Calculated properties

| formula | space group | system | theory | remark | result |
|---|---|---|---|---|---|
| Mo1 Si2 | I4/mmm | bound Cl–vacancy pair, with the vacancy on the Si site,, Cl next to 5 Mo and 9 Si, including the vacancy's formation, Cl taken from HCl with release of H2, removed Si referred to the pure element | r2SCAN meta-GGA | not checked against measurements; vacancy energies converge slowly with the cell's size in this crystal | energy of solution ΔE_sol (ZPE not included) 4.68 eV; solution energy E_sol including zero-point energy 4.67 eV |
| further Zn atom added to Ru(0001) with an existing Zn coverage of 15.7 atoms nm⁻² | - | 1.59 nm² cell | optB88-vdW//rev-vdW-DF2 | the same calculation in rev-vdW-DF2 missed its lab check on clean surfaces; the clean surface's cell may differ in width | change in E_ads with respect to the pristine surface (positive = less strongly bound) 1.04 eV |
| amorphous InGaZnO_x (In/Ga/Zn molar ratio 2/1/1) | - | O atom (bonded to 4 In at 2.12 to 2.24 Å), defect-free, quenched sample 8 | r2SCAN meta-GGA | such values missed their lab check; a learned potential made the glass | C_Q (e²qQ/h) of ¹⁷O -2.37 MHz; electric field gradient asymmetry parameter 0.63 |
| amorphous In-Ga-Zn oxide (In:Ga:Zn = 3:2:1) | - | O atom (neighbours Ga at 1.91 Å (which has 5 O), In at 2.19 Å (6 O), In at 2.20 Å (5 O), In at 2.23 Å (5 O); 2.5 Å from the defect) at interstitial H (charge -1; as H on metal; nearest metals In at 1.8 Å, In at 2.2 Å, Zn at 2.8 Å, In at 3.2 Å and Ga at 3.4 Å) | r2SCAN ΔSCF | not checked against measurements; a learned potential made the glass; usually not the lowest form at this charge; without the cell's charged background, about 0.2 eV higher per unit of positive charge | O 1s core-level shift (CLS) from the mean O binding energy in the pristine film -0.59 eV |
| regular Si-O bond near the interface of the (100) face of orthorhombic Hf0.5Zr0.5O2 on amorphous SiO2 | - | 0.6 Å into the amorphous SiO2 from interface 1, total charge 0, reaction: among the atoms of Si-O + NH3, a step that breaks Hf-O, Hf-O and N-H and forms Hf-O and O-H | r2SCAN meta-GGA | one path at one site in one model; a more direct path may be much lower; not checked against measurements | ΔE‡ (forward) 2.72 eV; activation energy of the reverse reaction 0.24 eV |
| gaseous Li(Me-amd) | - | name: (N,N'-dimethylacetamidinato)lithium | binary-encounter-Bethe (BEB) theory on G0W0 levels//ωB97X-D3(BJ) | not checked against measurements | Maxwell-averaged electron ionisation rate coefficient ⟨σv⟩ at Te = 2 eV 1.1e-15 m³/s; Maxwell-averaged electron ionisation rate coefficient ⟨σv⟩ at Te = 3 eV 6.4e-15 m³/s; Maxwell-averaged electron ionisation rate coefficient ⟨σv⟩ at Te = 5 eV 3.2e-14 m³/s; Maxwell-averaged electron ionisation rate coefficient ⟨σv⟩ at Te = 10 eV 1.5e-13 m³/s |
| rs-GaN with 16.7 cation% Li and 16.7 cation% Nb | - | stress-free, one quasi-random Ga32Li8Nb8N48 cell | r2SCAN+rVV10 | - | Bader charge of Ga (average) 1.73 e; Bader charge of Nb (average) 2.45 e; Bader charge of Li (average) 0.89 e; Bader charge of N (average) -1.71 e |
| wet-etch reaction in which HF in water breaks the Si-Si bond of silicon modeled as a Si(SiH3)(OH)2-SiH3 cluster | - | no further explicit waters, etchant at 1 mol/L, direct path with no adduct | PBE0-D3(BJ)/SMD//B3LYP-D4 | this method missed its lab check | complexation free energy at 25 °C (reactant complex minus separated reactants) 1.7 kJ/mol; TS Gibbs energy relative to the separated reactants at 25 °C (Si-F formation, Si-Si rupture, H transfer) 151.3 kJ/mol; ΔG(separated reactants → product complex) at 25 °C -116.4 kJ/mol |
| tetragonal SrTiO3 | - | molybdenum-for-titanium substitution (MoTi), charge 0, spin 1, about C4h symmetry, nucleus: O with 1 Mo at 1.96 Å, 1 Ti at 1.97 Å and 2 Sr at 2.70 to 2.71 Å, 1.96 Å from the atom with the most spin, mean of 4 alike | DD-PBE0 on HSE06 geometries | some of the distortion may be the host's own | ¹⁷O isotropic hyperfine coupling constant 1.66 MHz; uniaxial hyperfine constant b of the oxygen-17 nucleus (A∥ = a + 2b) -2.88 MHz; e²qQ/h for ¹⁷O -1.18 MHz; N↑ − N↓ in the atom's Voronoi cell 0.040 electrons |
| a-In-Zn-O (cation ratio In:Zn = 5:1) | - | In atom (bonded to 6 O; 2.70 Å from the defect) at an O vacancy (charge +2; the missing O was bonded to 3 In; nearest metals In at 2.2 Å, In at 2.4 Å, In at 2.7 Å, Zn at 2.9 Å and In at 3.4 Å) | r2SCAN meta-GGA | such values missed their lab check, which had only other elements; a learned potential made the glass | quadrupole coupling constant C_Q of ¹¹⁵In -250 MHz; electric field gradient asymmetry parameter 0.28 |
| shorted metal-ferroelectric-metal structure of Pca2_1 Hf0.5Zr0.5O2(001) with Ti-terminated TiN(111) as top and bottom electrodes | - | 8 cation planes thick, ordered alloy, rock-salt TiN strained to fit the film, abrupt single-domain model, polarization counted from cubic fluorite, with Pt in place of the metal of the electrode's first plane at its top interface, at the bottom electrode | LDA on r2SCAN+rVV10 geometries | the same calculation in r2SCAN+rVV10 missed its lab check; an electrode reconstructed; includes any change in the interface's bonding | switching-induced shift of the electron injection barrier (P away from minus toward the electrode) 0.49 eV |
| baddeleyite-type HfO2 | - | carbon-for-oxygen substitution complexed with an indium-for-hafnium substitution (CO–InHf), charge 0, spin 1/2, on the O site with 3 Hf at a mean 2.08 Å, about C1 symmetry, nucleus: In with 5 O at 2.05 to 2.42 Å and 1 C at 2.10 Å, part of the defect, 2.1 Å from the atom with the most spin | PBEsol on HSE06 geometries | the isotropic part lacks core polarization | A_iso(¹¹⁵In) -365 MHz; axial hyperfine parameter b for indium-115 (with A∥ = a + 2b) 5.90 MHz |
| hydroxylated β-Ga2O3 substrate, (010) face, OH site density 5.8 nm^-2 (terminal) and 5.8 nm^-2 (bridging) | - | reaction O-InMe(dmp)* + H2O → O-In(OH)(dmp)* + CH4 (co-reactant's ligand exchange; following O-H* + InMe2(dmp) → O-InMe(dmp)* + CH4; the grafted In is bonded to two OH of the surface; dmp = 3-dimethylaminopropyl), 1.37 nm² cell | r2SCAN+rVV10 | - | ZPE contribution to the surface reaction barrier Ea, referenced to the adsorbed reactant -0.15 eV; zero-point vibrational contribution to the energy of the activated complex, relative to the separated reactants -0.02 eV; change in zero-point energy on adsorption, before reaction 0.13 eV; zero-point energy correction to the reaction energy from the separated reactants to the separated products 0.02 eV |
| bare Co(0001) slab | - | O atom (bonded to H and O) of intact adsorbed H2O2, coverage 1.19 per nm² | RPBE ΔSCF on r2SCAN+rVV10 geometries | at best metastable, as a reacted form is lower | BE(O 1s) relative to the Fermi edge with single-line experimental calibration 531.61 eV |
| wurtzite GaN | P63mc | boron-for-gallium substitution complexed with an indium-for-gallium substitution (BGa–InGa), charge +1, C1 symmetry, local vibrational mode: the 5th highest of 9, mostly of atoms other than the defect's B, in a phonon gap | r2SCAN meta-GGA | - | fraction of the mode's kinetic energy on one N atom 1.55 Å from the defect B atom 0.45; fraction of the mode's kinetic energy on one N atom 1.52 Å from the defect B atom 0.39 |
| polar orthorhombic HfO2 (space group Pca2_1) with 6.25% of the cations replaced by Sr and 12.5% by Ta | - | stress-free, one quasi-random Hf26Ta4Sr2O64 cell | r2SCAN+rVV10 | - | Bader charge of Ta (average) 3.03 e; Bader charge of Hf (average) 2.73 e; Bader charge of Sr (average) 1.59 e; Bader charge of O (average) -1.35 e |